Computed values

1. 1T-platinum disulfide, on the lattice of PtSe2: PBE+D3(BJ) mean distance to the nearest neighbour 2.449 Å, mean distance from the S site to its 3 nearest neighbours 2.449 Å
2. In2AsSb (P-4m2): RPBE volume 34.7 Å³ per atom
3. Ni₄MnCu₃ (I4/mmm), +0.5% biaxial strain in the (001) plane: PBE magnetic moment 0.60 μB per atom
4. BeBrF (Ima2): PBE+D3(BJ) volume 21.5 Å³ per atom